First-principles data

Crystal; Case; Functional; Remark; Result
a-Ga-Zn-O (cation ratio Ga:Zn = 1:1); "Ga atom (bonded to 4 O; 2.55 Å from the defect) at an O vacancy (charge +2; the missing O was bonded to 2 Ga and 1 Zn; nearest metals Ga at 1.8 Å, Zn at 2.5 Å, Ga at 2.6 Å, Ga at 2.7 Å and Ga at 3.4 Å)"; DFT-r2SCAN; "not checked against measurements; a learned potential made the glass; includes a lasting rearrangement of the glass; without the cell's charged background, about 0.2 eV higher per unit of positive charge; with the core hole its sign may differ"; "initial-state Ga 1s binding-energy shift (relative to its element's mean in the defect-free film) 0.22 eV; initial-state Ga 1s binding-energy shift (relative to the same atom without the defect) 0.13 eV"
amorphous Ga2O3; "Ga atom (bonded to 4 O; 2.85 Å from the defect) at interstitial H (charge -1; as H on metal; nearest metals Ga at 1.5 Å, Ga at 2.5 Å, Ga at 2.8 Å, Ga at 3.2 Å and Ga at 3.4 Å)"; DFT-r2SCAN; "not checked against measurements; a learned potential made the glass; usually not the lowest form at this charge; without the cell's charged background, about 0.2 eV higher per unit of positive charge; with the core hole its sign may differ"; "initial-state Ga 1s binding-energy shift (relative to its element's mean in the defect-free film) -0.17 eV; initial-state Ga 1s binding-energy shift (relative to the same atom without the defect) 0.02 eV"
a-Ga-Zn-O (cation ratio Ga:Zn = 5:1); "Ga atom (neighbours O at 1.88, 1.90, 1.94, 1.96 and 2.05 Å; nearest metal Ga at 2.92 Å), non-defective cell, melt-quench realization 7"; DFT-r2SCAN; "not checked against measurements; a learned potential made the glass"; initial-state Ga 1s binding-energy shift (relative to its element's mean in the defect-free film) 0.06 eV
amorphous In-Ga oxide (In:Ga = 1:5); "Ga atom (bonded to 5 O; 2.82 Å from the defect) at interstitial H (charge -1; as a hydroxyl; nearest metals Ga at 2.2 Å, In at 2.6 Å, Ga at 2.8 Å, Ga at 2.8 Å and Ga at 3.1 Å)"; DFT-r2SCAN; "not checked against measurements; a learned potential made the glass; metals trap two of the electrons, and in HSE06 such forms are almost never as stable as charge +1; includes a lasting rearrangement of the glass; without the cell's charged background, about 0.2 eV higher per unit of positive charge; with the core hole its sign may differ"; "initial-state Ga 1s binding-energy shift (relative to its element's mean in the defect-free film) 0.45 eV; initial-state Ga 1s binding-energy shift (relative to the same atom without the defect) 0.14 eV"
a-In-Ga-O (cation ratio In:Ga = 2:1); "Ga atom (bonded to 5 O; 3.96 Å from the defect) (the lower in shift of 2 such) at an O vacancy (charge +2; the missing O was bonded to 4 In; nearest metals In at 2.2 Å, In at 2.4 Å, In at 2.6 Å, In at 2.7 Å and In at 3.5 Å)"; DFT-r2SCAN; "not checked against measurements; a learned potential made the glass; without the cell's charged background, about 0.2 eV higher per unit of positive charge; with the core hole its sign may differ"; "initial-state Ga 1s binding-energy shift (relative to its element's mean in the defect-free film) -0.29 eV; initial-state Ga 1s binding-energy shift (relative to the same atom without the defect) -0.01 eV"
non-crystalline In–Ga–Zn oxide with [In]:[Ga]:[Zn] = 1:4:1; "Ga atom (bonded to 4 O; 3.64 Å from the defect) at an O vacancy holding one H (charge -1; as H on metal; the missing O was bonded to 1 In and 2 Ga; nearest metals In at 1.7 Å, Ga at 1.9 Å, Ga at 1.9 Å, Ga at 3.2 Å and Ga at 3.6 Å)"; DFT-r2SCAN; "not checked against measurements; a learned potential made the glass; metals trap two of the electrons, and in HSE06 such forms are almost never as stable as charge +1; without the cell's charged background, about 0.2 eV higher per unit of positive charge; with the core hole its sign may differ"; "initial-state Ga 1s binding-energy shift (relative to its element's mean in the defect-free film) 0.01 eV; initial-state Ga 1s binding-energy shift (relative to the same atom without the defect) -0.24 eV"